(101) face of α-cristobalite (SiO2) bearing 4.9 single silanols (≡Si–OH) per square nanometre, reaction La-O-H* + Zr(NMe2)4 → La-O-Zr(NMe2)3* + HNMe2 (next cycle's ligand exchange; following O-H* + LaCp3 → O-La(C5H5)2* + CpH and then O-La(C5H5)2* + H2O → O-La(C5H5)(OH)* + CpH and then O-La(C5H5)(OH)* + H2O → O-La(OH)2* + CpH; the grafted La is bonded to two O and two OH of the surface), 1.63 nm² cell | r2SCAN+rVV10 (remark: the starting surface has a lower form) | ZPE contribution to the barrier height measured from the separated reactants -0.02 eV | zero-point energy correction to the reaction energy (separated reactants to separated products) 0.09 eV
a-Si2N2O, reaction Si-O + CH3OH → Si-OCH3 + H-O of one molecule with one Si-O bond, at one 1.63 Å bond picked for a low transition state and for a low product, with the attacked Si bonded to 3 O and 1 N, and the leaving O to 2 Si at an angle of 120° to the bond | r2SCAN+rVV10 (remark: a learned potential made the glass; the attacked bond doesn't fully break) | zero-point correction to ETS, with the free gas and the empty glass as reference 0.02 eV | zero-point vibrational energy correction to the reaction energy (isolated molecule and bare glass as reactants) 0.11 eV
bixbyite-structure In2O3(111) fluorinated to 3.4 F per nm², ligand transfer F* + Al(CH3)3 → CH3* + AlF(CH3)2, which hands CH3 to a top In atom (originally bonded to 3 O and 3 F; already with 2 CH3 in place of as many F; already 2.7 Å from its original site), 1.78 nm² cell | r2SCAN+rVV10 | ZPE correction to ETS (referenced to separated reactants) 0.00 eV
hydroxyl-terminated α-Al2O3(0001), 15.3 bridging OH per nm², reaction O-AlMeCl* + O3 → O-AlCl(OOOMe)* (oxidant's insertion; following O-H* + AlMe2Cl → O-AlMeCl* + CH4; the grafted Al is bonded to one O and two OH of the surface), 1.37 nm² cell | r2SCAN+rVV10 (remark: the saddle covers only a later part of the step) | zero-point vibrational energy (ZPVE) correction to the TS energy, relative to the separated reactants -0.01 eV
a-La2Si2O7, reaction La-O + NH3 → La-NH2 + H-O of one molecule with one La-O bond, at one 2.16 Å bond picked for a low transition state and for a low product, with the attacked La bonded to 6 O, and the leaving O to 3 La at angles of 127° and 138° to the bond | r2SCAN+rVV10 (remark: a learned potential made the glass; rough, as the saddle's unstable mode wasn't resolved; the attacked bond doesn't fully break) | zero-point correction to ETS, with the free gas and the empty glass as reference 0.00 eV